- Ta₃Co₃Ge₂Si (space group P-6, no. 174): PET-OMat-S (machine-learned potential) E_form -0.43 eV per atom
- Er₂Cr₂Al (space group C2/c, no. 15): GGA-PBE E_form 0.13 eV per atom
- Mg2ScVO6 (space group Cc): GGA-PBE E_form -2.72 eV per atom
- C15 CaAl₂: r²SCAN E_form -0.36 eV per atom [measured: formation enthalpy = -100 kJ/mol]
- Co₃Ni₂Si₁₀ (space group Immm, no. 71): GGA-PBEsol E_form -0.55 eV per atom
- InGa₅N₂As₄ (space group Pm, no. 6): PET-OMAD-S (machine-learned potential) E_form -0.15 eV per atom
- Hf₂ZrCN₂ (space group C2, no. 5): r2SCAN+rVV10 (remark: doubtful: it includes the strain energy of another functional's geometry) E_form -1.83 eV per atom
- Pb₂MgS₃ (space group P-3m1, no. 164): PET-MAD-S 1.6 (machine-learned potential) E_form -0.99 eV per atom
- Ru3Pt (space group Pmm2): PET-OMat-S (machine-learned potential) E_form 0.05 eV per atom
- Hf₃NbTi₂N₆ (space group C2/m, no. 12): PET-OMAD-S (machine-learned potential) E_form -1.81 eV per atom
- Ca₂MnNiO₆ (space group P4/mmm, no. 123): RPBE (remark: doubtful: it includes the strain energy of another functional's geometry) E_form -1.83 eV per atom
- K₈SeO₃ (space group Pm-3m, no. 221): MACE-MPA-0+D3(BJ) (machine-learned potential) E_form -1.13 eV per atom
- Ru3Co5 (space group Pmm2): LDA (remark: doubtful) E_form 0.10 eV per atom
- Cu₂ZnHfO₄ (space group P-3m1, no. 164): GGA-PBE E_form -1.45 eV per atom
- HfZrC2 (space group R-3m): optB88-vdW E_form -1.06 eV per atom
- CdHg₃S₃Te (space group Pmm2, no. 25): GGA-PBEsol E_form -0.12 eV per atom
- α-sodium aluminum dioxide: SevenNet-0 (machine-learned potential) E_form -2.58 eV per atom [measured: NaAlO2 (Pna21): formation enthalpy = -273 kcal/mol, or -2.96 eV/atom (298 K)]
- PtSi₄C₄Sn (space group R3m, no. 160): PET-MAD-S 1.6 (machine-learned potential) (remark: doubtful: it includes the strain energy of another functional's geometry) E_form -0.18 eV per atom
- GaAl2Sb3 (space group Cm): PET-OMAD-S (machine-learned potential) E_form -0.12 eV per atom
- LaY2LuO6 (space group Pm): MACE-MPA-0+D3(BJ) (machine-learned potential) E_form -3.74 eV per atom
- Ga2ScAlO6 (space group P4/mmm): SevenNet-0 (machine-learned potential) E_form -1.50 eV per atom
- PtPdSi₂ (space group P4/mmm, no. 123): GGA-PBE E_form -0.25 eV per atom
- W₄CoNi (space group R-3m, no. 166): r²SCAN (remark: doubtful: it includes the strain energy of another functional's geometry) E_form 0.80 eV per atom
- Ge2BiInTe5 (space group R3m): LDA E_form -0.17 eV per atom